r²SCAN+rVV10 gives rock-salt BaSe (space group Fm-3m) an electrons per atom (filled shells, Ba 5p) of 6.0, a band centre from the valence band top (filled shells, Ba 5p) of -11.92 eV, an electrons per atom (filled shells, Se 4p) of 5.5 and a band centre from the valence band top (filled shells, Se 4p) of -0.83 eV.

r2SCAN gives Ni3Cu2Zn4 (space group C2/m) an electrons per atom (filled shells, Ni 3d) of 9.1, a band centre from the Fermi level (filled shells, Ni 3d) of -1.60 eV, an electrons per atom (filled shells, Cu 3d) of 9.8, a band centre from the Fermi level (filled shells, Cu 3d) of -3.36 eV, an electrons per atom (filled shells, Zn 3d) of 10 and a band centre from the Fermi level (filled shells, Zn 3d) of -7.60 eV.

r²SCAN+rVV10 gives Y5ZnBi2 (space group Pnma) an electrons per atom (filled shells, Y 4d) of 2.1, a band centre from the Fermi level (filled shells, Y 4d) of -1.61 eV, an electrons per atom (filled shells, Zn 3d) of 9.9, a band centre from the Fermi level (filled shells, Zn 3d) of -7.00 eV, an electrons per atom (filled shells, Bi 6s) of 1.6 and a band centre from the Fermi level (filled shells, Bi 6s) of -11.39 eV.

r2SCAN predicts that Ba2Zn4In3Al (space group P-4m2) has an electrons per atom (filled shells, Ba 5p) of 6.0, a band centre from the Fermi level (filled shells, Ba 5p) of -13.51 eV, an electrons per atom (filled shells, Zn 3d) of 10, a band centre from the Fermi level (filled shells, Zn 3d) of -7.32 eV, an electrons per atom (filled shells, In 5s) of 1.6 and a band centre from the Fermi level (filled shells, In 5s) of -5.44 eV.

r²SCAN+rVV10 predicts that monoclinic Ba3Si4As6 (space group P21/m, no. 11) has an electrons per atom (filled shells, Ba 5p) of 6.0, a band centre from the valence band top (filled shells, Ba 5p) of -13.62 eV, an electrons per atom (filled shells, Si 3p) of 2.5, an electrons per atom (filled shells, As 4s) of 1.7, a band centre from the valence band top (filled shells, As 4s) of -10.42 eV and an electrons per atom (filled shells, As 4p) of 4.1.

r²SCAN+rVV10 gives monoclinic RbCaCdBr5 (space group C2/c, no. 15) an electrons per atom (filled shells, Rb 4p) of 6.0, a band centre from the valence band top (filled shells, Rb 4p) of -8.93 eV, an electrons per atom (filled shells, Cd 4d) of 10, a band centre from the valence band top (filled shells, Cd 4d) of -6.95 eV, an electrons per atom (filled shells, Br 4p) of 5.7 and a band centre from the valence band top (filled shells, Br 4p) of -1.04 eV.

r²SCAN+U gives NaBa4Pu3O12 (space group C2/m) an electrons per atom (filled shells, Ba 5p) of 5.9, a band centre from the valence band top (filled shells, Ba 5p) of -12.02 eV, an electrons per atom (filled shells, Pu 6d) of 1.6, a band centre from the valence band top (filled shells, Pu 6d) of -3.75 eV, an electrons per atom (filled shells, Pu 5f) of 4.8 and a band centre from the valence band top (filled shells, Pu 5f) of -1.84 eV.

r2SCAN predicts that monoclinic LaAg2O4 (space group C2/c, no. 15) has an electrons per atom (filled shells, O 2p) of 4.9 and a band centre from the valence band top (filled shells, O 2p) of -3.02 eV.

r2SCAN gives orthorhombic CaFeRh (space group Imma, no. 74) an electrons per atom (filled shells, Fe 3d) of 6.6, a band centre from the Fermi level (filled shells, Fe 3d) of -2.93 eV, an electrons per atom (filled shells, Rh 4d) of 8.7 and a band centre from the Fermi level (filled shells, Rh 4d) of -2.23 eV.

r2SCAN predicts that orthorhombic AsPO5 (space group P212121, no. 19) has an electrons per atom (filled shells, O 2p) of 4.9 and a band centre from the valence band top (filled shells, O 2p) of -3.17 eV.

r2SCAN predicts that hexagonal Nb5Si3B (space group P63/mcm, no. 193) has an electrons per atom (filled shells, Nb 4d) of 4.3, a band centre from the Fermi level (filled shells, Nb 4d) of -2.98 eV, an electrons per atom (filled shells, Si 3p) of 2.8, a band centre from the Fermi level (filled shells, Si 3p) of -3.75 eV, an electrons per atom (filled shells, B 2p) of 2.3 and a band centre from the Fermi level (filled shells, B 2p) of -3.57 eV.

r2SCAN predicts that monoclinic ZnGa5Al4 (space group C2/m, no. 12) has an electrons per atom (filled shells, Zn 3d) of 9.9, a band centre from the Fermi level (filled shells, Zn 3d) of -7.90 eV, an electrons per atom (filled shells, Ga 4s) of 1.2, a band centre from the Fermi level (filled shells, Ga 4s) of -5.74 eV, an electrons per atom (filled shells, Ga 4p) of 2.0 and a band centre from the Fermi level (filled shells, Ga 4p) of -3.96 eV.